DFT results

compound	space group	theory	result
AlInMgO6Si	R3, rhombohedral	HSE06	density 5.031 g cm⁻³; mean nearest-neighbor separation 1.857 Å; length of lattice vector a 4.911 Å; c-axis lattice parameter 13.76 Å; mean bond length between the Si site and its 6 nearest neighbours 1.804 Å
CoGaRuV	F-43m, cubic	HSE06	calculated energy gap 0.00 eV